Simulation summary

[r2SCAN] potassium iridium fluoride (KIrF7) (space group R3): formation energy = -1.89 eV atom⁻¹
[r2SCAN] barium nickel antimonide (Ba3NiSb6) (space group C2/m): magnetic moment = 0.00 Bohr magnetons per atom
[r2SCAN+rVV10] manganese telluride (MnTe2) (space group Pnnm): largest local moment = 4.28 μ_B, net magnetization = 0.00 T, abs((N_↑ − N_↓)/(N_↑ + N_↓)) at EF = 0.0 %, E(lowest non-FM order) − E(FM) = -63.4 meV per magnetic atom [measured: MnTe2 (pyrite, Pa-3): ordered moment = 5 μB (for Mn)]
[r2SCAN with spin-orbit coupling] RbZnAs (space group P63/mmc), temperature: 300, doping: 20: electron conductivity effective mass m*c (n = 10²⁰ cm⁻³, T = 300 K) = 0.23 m0, peak thermoelectric power factor (PF) for electrons at 300 K with a constant relaxation time of 10 fs = 1.5 μW/(cm K²), maximum n-type power factor along the best axis at 300 K (τ = 10 fs) = 1.9 μW/(cm K²), transport effective mass of holes for p = 10²⁰ cm⁻³ at 300 K = 0.49 m0, p-type power factor maximised over carrier concentration at 300 K for a 10 fs scattering time = 5.2 μW/(cm K²), best-axis power factor S²σ at optimal hole doping at 300 K for a relaxation time of 10 fs = 7.7 μW/(cm K²)